r2SCAN on r2SCAN+rVV10 geometries run on bare MgO (100) substrate, intact adsorbed HCOOH, θ = 0.71 nm⁻² (remark: at best metastable, as a reacted form is lower) finished: ΔVL on adsorption with respect to the adsorbate-free substrate = 0.40 eV
HSE06 + Boltzmann transport with a constant mean free path run on rubidium silver fluoride (RbAgF₃) (I4/mcm, no. 140), crystal structure from r2SCAN (remark: not checked against measurements) finished: [ρ(B) − ρ(0)]/ρ(0) (orbital, B ⊥ J, mean of three axes, Bλ = 100 T nm) = 1.0 %, [ρ(B) − ρ(0)]/ρ(0) (orbital, B ⊥ J, mean of three axes, Bλ = 1000 T nm) = 38 %, orbital LMR at B × MFP = 100 T nm (mean of three axes) = 0.52 %, orbital LMR at B × MFP = 1000 T nm (mean of three axes) = 11 %
CCSD(T)//ωB97X-D3(BJ) run on gas-phase atomization of CCl to C + Cl (remark: not checked against measurements) finished: ΔE_diss(0 K) = 4.07 eV
CCSD(T)//ωB97X-D3(BJ) run on the gas-phase dissociative ionization e⁻ + SnH3(NMe2) → SnH3 + NMe2⁺ + 2 e⁻ (remark: not checked against measurements; a ground state's spin is unsure; the ion is taken intact, though it has a lower isomer) finished: thermodynamic threshold (T = 0 K) = 11.57 eV
r2SCAN+rVV10//rev-vdW-DF2 run on Mo(111) slab with adsorbed Al(acac)(CH₃)₂, acac: acetylacetonate (remark: the same calculation in rev-vdW-DF2 missed its lab check on binding energies) finished: harmonic ΔG_ads at 200 °C, 10 Pa = -2.08 eV, harmonic ΔG_ads at 300 °C, 10 Pa = -1.75 eV, harmonic ΔG_ads at 400 °C, 10 Pa = -1.42 eV
transition-state theory on HSE06-D3(BJ)//r2SCAN+rVV10 run on F-terminated amorphous HfO₂ (6.7 F nm⁻²), reaction MoF6 → MoF5* + F* (with one of the surface's O pulled off it and onto the Mo in the product's settled form), 10 Pa gas pressure, 1.19 nm² cell (remark: r2SCAN+rVV10 missed its lab check on sticking probabilities; includes a rearrangement of the surface; one patch of a glass that a learned potential made; the slab has a lower form) finished: Ea(from adsorbed state, 250 °C) in the Arrhenius rate law = 0.07 eV, base-10 logarithm of the unimolecular rate constant from the adsorbed state in s⁻¹ at 250 °C = 12.5, log10 of the gross forward rate per site in s⁻¹ at 250 °C, not corrected for the reverse reaction = 4.2
rev-vdW-DF2//r2SCAN+rVV10 run on bare Cu(111) surface, inhibitor layer of benzenethiol (bound by PhSH → C6H5S* + ½ H2), surface cell area 1.48 nm² (remark: r2SCAN+rVV10 missed its lab check on layers' densities and losses; the full layer is bonded otherwise than a lone molecule) finished: coverage at saturation, defined by site exhaustion or by further molecules gaining over 1.2 eV less than the first = 5.4 molecules per nm²
rev-vdW-DF2 run on Al(N(CH₃)₂)Cl₂ on the Al/Rh-terminated RhAl(110) surface (remark: this method missed its lab check on binding energies) finished: harmonic ΔG_ads at 200 °C, 10 Pa = -0.95 eV, harmonic ΔG_ads at 300 °C, 10 Pa = -0.66 eV, harmonic ΔG_ads at 400 °C, 10 Pa = -0.38 eV
binary-encounter-Bethe (BEB) theory on Hartree-Fock orbitals with an ωB97M-V threshold run on gaseous ZnHPh, name: hydrido(phenyl)zinc (remark: not checked against measurements) finished: electron collisional ionisation rate coefficient in a Maxwellian plasma with kT_e = 2 eV = 6.3e-16 m³/s, electron collisional ionisation rate coefficient in a Maxwellian plasma with kT_e = 3 eV = 4.3e-15 m³/s, electron collisional ionisation rate coefficient in a Maxwellian plasma with kT_e = 5 eV = 2.4e-14 m³/s, electron collisional ionisation rate coefficient in a Maxwellian plasma with kT_e = 10 eV = 1.1e-13 m³/s
RPBE on rescaled r2SCAN geometries run on additional C atom in a-W₂N, mean of the supercells, without zero-point correction (remark: not checked against measurements; for H in metallic glasses such barriers are mostly above the measured ones; a learned potential made the glass) finished: activation energy of permeation (per atom, from diamond) = 1.91 eV
r2SCAN-D4/SMD//B3LYP-D4 run on cleavage of the Zr–O bond of the zirconium silicate cluster model Zr(OH)₃-OSi(OH)₃ by HF₂⁻ in water, 3 additional explicit water molecules, 1 M etchant, pathway in which the metal first binds the incoming group (remark: this method missed its lab check; the metal has fewer neighbors than in many solids, so may react far more easily than its film; the metal may hold too few waters; ωB97M-V's barriers on metals are below measured ones; forms with a further bridge, which can be much lower, were left out) finished: Gibbs free energy barrier at 25 °C (largest rise from the reactants or any preceding minimum) = 48.4 kJ mol⁻¹, log10 of the Eyring rate constant per bond (s⁻¹) at 25 °C and 1 M etchant = 4.3
RPBE ΔSCF on r2SCAN+rVV10 geometries run on pristine Co(0001), C atom (in C7H10Pt; bonded to 3 C and Pt) of reacted Pt(MeCp)Me3 (split into C7H10Pt (on Co) and 2 × CH3 (on Co)), θ = 1.19 nm⁻² (remark: not checked against measurements; other products may be lower) finished: core-level C 1s binding-energy shift (relative to C bonded to 3 C and Pt in gaseous Pt(MeCp)Me3, after adding the adsorbate-free surface's work function) = -1.41 eV
r2SCAN+rVV10 run on H-covered 4H-SiC(0001), neutral N atom on Si's site, 0.98 nm² cell (remark: its k-points omit Γ, so the gap may be too wide) finished: highest occupied level of the slab (with N in the top atomic layer, without that site's H, relative to vacuum) = -5.41 eV, lowest unoccupied level of the slab (with N in the top atomic layer, without that site's H, relative to vacuum) = -3.16 eV
r2SCAN run on niobium arsenide (NbAs) (I4₁md, no. 109), slip along [11̄0] on the (001) plane, interplanar spacing 1.97 Å at the slip plane (remark: not checked against measurements) finished: unstable stacking energy, atoms relaxed laterally as well as along the fault normal = 1496 mJ/m², normalized displacement at the GSFE curve maximum, with sideways relaxation also allowed = 0.25
LDA run on TiO₂ in the rutile structure with Sc on 1 of the Ti sites and H on 1 of the interstitial sites in 16 formula units, minimum-energy configuration among those tried, relaxed to σ = 0, SG P1, ideal rutile axes a ≤ b, one domain, 0 K, constant strain (remark: the same calculation in r2SCAN+rVV10 missed its lab check; the rutile cell can't hold a distortion that may lower it; functionals disagree on how polar it is; the cell is polar, so this may be a frozen ferroelectric's response; undoped rutile TiO2 comes out much too soft) finished: min. principal dielectric constant (static) = 113, second-largest principal static dielectric constant = 141, largest principal static dielectric constant = 259
r2SCAN run on amorphous In-Ga oxide (In:Ga = 3:1), O atom (bonded to 1 In and 2 Ga; 3.84 Å from the defect) at interstitial H (charge -1; as a hydroxyl; nearest metals Ga at 2.4 Å, Ga at 2.5 Å, In at 2.7 Å, Ga at 2.8 Å and In at 3.0 Å) (remark: not checked against measurements; a learned potential made the glass; it may ionize in a larger cell; metals trap two of the electrons, and in HSE06 such forms are almost never as stable as charge +1; includes a lasting rearrangement of the glass; without the cell's charged background, about 0.2 eV higher per unit of positive charge; with the core hole its sign may differ) finished: initial-state ΔBE(O 1s) vs. the O mean in the defect-free film = -0.15 eV, initial-state O 1s core-level binding energy shift relative to the same atom in the defect-free structure = 0.01 eV
PBEsol on r2SCAN geometries run on titanium nitride (TiN) (Fm3̄m, no. 225), lithium diffusing by the vacancy mechanism, substitutional on the Ti site, paired with V_Ti (remark: the same calculation in r2SCAN missed its lab check) finished: Ea for diffusion at constant cv = 3.50 eV
RPBE-D3(0) on r2SCAN+rVV10 geometries run on atomic neon (one atom) on freestanding 1L 1H-MoS₂ with one vacancy in the top S sublayer, permeation TS finished: total spin magnetic moment = 0.00 μB, size of the largest atomic moment that opposes the main one (in its PAW sphere) = 0.30 μB, size of the largest atomic moment (in its PAW sphere) = 0.30 μB
scalar-relativistic r2SCAN run on an isolated pair of neutral H and Hg atoms, lowest electronic state found, spin-unrestricted finished: difference between the numbers of majority- and minority-spin electrons at 1.3 Å = 1, difference between the numbers of majority- and minority-spin electrons at 1.4 Å = 1, difference between the numbers of majority- and minority-spin electrons at 1.5 Å = 1, difference between the numbers of majority- and minority-spin electrons at 1.6 Å = 1
rev-vdW-DF2 run on Mo(NH)Cl₃(a) + H(a) → Mo(NH)Cl₂(a) + HCl(a) step on a β-Mo₂N(001) slab with both Mo and N in the terminating layer (remark: this method puts whole depositions too far uphill; the program warned about an electronic state) finished: energy of reaction with all species adsorbed separately = 2.18 eV
scalar-relativistic r2SCAN run on isolated system of one neutral titanium atom and one neutral chromium atom, CM-frame energies, classical scattering off the repulsive wall of the lowest electronic state found (remark: not checked against measurements) finished: momentum-transfer cross section at 100 eV = 2.84 Å², momentum-transfer cross section at 300 eV = 1.78 Å², momentum-transfer cross section at 1000 eV = 0.979 Å², momentum-transfer cross section at 3000 eV = 0.478 Å²
r2SCAN run on Ta (Im-3m), free-standing 1.17 nm thick (110) film, 5 atomic layers, with 6.5 O atoms/nm² adsorbed in an ordered layer on the top face, 300 K, current along [1-1-1], by projection on atomic spheres finished: ballistic conductance fraction on the O adatoms = 1.6 %, layer-resolved ballistic conductance fraction (layer 1 from the top) = 19.1 %, layer-resolved ballistic conductance fraction (layer 2 from the top) = 17.7 %, layer-resolved ballistic conductance fraction (layer 3 from the top) = 20.4 %, layer-resolved ballistic conductance fraction (layer 4 from the top) = 17.9 %, layer-resolved ballistic conductance fraction (layer 5 from the top) = 23.3 %
r2SCAN+rVV10//rev-vdW-DF2 run on the reaction cyclo[CH(SiI3)CHCHCHCH]* → cyclo[CH(SiI2)CHCHCHCH]* + I* on Si-terminated Mo3Si(110) (remark: the same calculation in rev-vdW-DF2 missed its lab check) finished: Ea from the adsorbed reactant = 0.41 eV, ETS relative to the gas-phase reactant = -1.90 eV
TASK on r2SCAN geometries run on SnO₂ (tetragonal, P42/mnm) with 4.17% P occupancy of the Sn site (1.1×10²¹ cm⁻³), periodically repeated neutral dopants, lattice constants fixed at the undoped r2SCAN values, no SOC (remark: the same calculation in HSE06 missed its lab check) finished: optical band gap widening of the undoped host with the same number of electrons in the rigid-band model = 1.405 eV, optical mass for the same number of electrons added to the frozen bands of the undoped host = 0.414 m_0, unscreened plasmon energy of the undoped host at matched electron density in the rigid-band approximation (RBA) = 1.96 eV
HISS run on fluorine incorporated in place of oxygen in an amorphous Ga-Zn-O network (Ga-to-Zn ratio of 1 to 1), oxygen site, original nearest neighbors: Ga 1.80 Å, Zn 1.85 Å, Zn 1.96 Å (remark: a learned potential made the glass; not checked against measurements; one site in one model; the ion has left its site, so it's more like an interstitial near a neutral vacancy; includes a lasting rearrangement of the glass) finished: charge-state transition level (+/−) under the CBM = 0.22 eV
ωB97M-V//ωB97X-D3(BJ) run on the reactant complex of the gas-phase oxidative addition Mo(CH2CHCH2)Cp(CO) + SiH4 → MoH(CH2CHCH2)(SiH3)Cp(CO), singlet (remark: not checked against measurements) finished: enthalpy at 298 K with respect to the infinitely separated reactants = -5.4 kJ mol⁻¹
HSE06 at r2SCAN's lattice run on c-In₂O₃, nitrogen–hydrogen complex (N_O–Hᵢ), charge 0, C1 symmetry, local vibrational mode: the 3rd highest of 4, a bend or wag of H across its bond to N finished: harmonic wavenumber ν̃ = 804 cm^-1
r2SCAN run on S-for-Ti substitution at the (101) twin interface in TiSi₂ with the C54 structure, A = 0.80 nm² per solute, unit cell set with c > b > a (remark: not checked against measurements) finished: lowest segregation energy, referenced to a substitutional site in bulk TiSi₂ (negative values favour segregation) = -0.40 eV
transition-state theory on optB88-vdW//r2SCAN+rVV10 run on methylated amorphous SiO2 (a model of SiOCH), with 2.8 Si-CH3 and 1.4 OH per nm², reaction O-H* + SiH3Cl → O-SiH3* + HCl, 1.45 nm² cell, gas at 10 Pa (remark: not checked against measurements; one patch of a glass that a learned potential made; the slab may have a lower form) finished: Ea,des of the gaseous product at 250 °C (Arrhenius) = 0.19 eV, log10 k in s⁻¹ for the product desorption step at 250 °C = 12.8
transition-state theory with Eckart tunneling on ωB97M-V//ωB97X-D3(BJ) run on homogeneous gas reaction GaF₃ + H → GaF₂ + HF (abstraction by H) finished: log₁₀[k∞(100 °C)/(cm³ molec⁻¹ s⁻¹)] = -14.0, log₁₀[k∞(200 °C)/(cm³ molec⁻¹ s⁻¹)] = -13.2, log₁₀[k∞(300 °C)/(cm³ molec⁻¹ s⁻¹)] = -12.7, log₁₀[k∞(400 °C)/(cm³ molec⁻¹ s⁻¹)] = -12.3
r2SCAN run on amorphous In-Ga-Zn-O (In:Ga:Zn = 1:1:4), O atom (bonded to 3 Zn; 3.20 Å from the defect) at an O vacancy holding one H (charge +1; as H on metal; the missing O was bonded to 1 In and 3 Zn; nearest metals Zn at 1.7 Å, Zn at 1.9 Å, In at 2.2 Å, Zn at 2.5 Å and Ga at 3.6 Å) (remark: not checked against measurements; a learned potential made the glass; without the cell's charged background, about 0.2 eV higher per unit of positive charge; with the core hole its sign may differ) finished: initial-state ΔBE(O 1s) vs. the O mean in the defect-free film = -0.28 eV, initial-state O 1s core-level binding energy shift relative to the same atom in the defect-free structure = 0.05 eV
LAK on r2SCAN geometries run on amorphous indium zinc oxide with an atomic In:Zn ratio of 1:1, O atom (bonded to 3 In and 1 Zn; to 2 In and 1 Zn without the defect; 3.49 Å from the defect) at interstitial H (charge +1; as a hydroxyl; nearest metals In at 2.6 Å, In at 2.6 Å, In at 2.7 Å, In at 2.8 Å and In at 2.8 Å) (remark: such values missed their lab check; a learned potential made the glass; includes a lasting rearrangement of the glass) finished: electric quadrupole coupling constant C_Q of the O-17 nucleus = 2.45 MHz